DFT results

formula	symmetry	case	functional	remark	relaxed cleavage energy (sum over both faces, 1×1 cell) [J/m2]
FeAl	#221	decohesion between adjacent (211) planes, Al- and Fe-terminated fracture surfaces, with the atoms of one atomic plane partitioned between them	r²SCAN+rVV10 on r²SCAN geometries	not checked against measurements	5.77
InP	F-43m	cleavage on the (100) plane, cut between atomic planes 1.48 Å apart, with P outermost on one side and In on the other	HSE06 on r²SCAN geometries	not checked against measurements; the clean faces are a reconstruction, which may need heat to form; may depend on the slab's thickness	3.10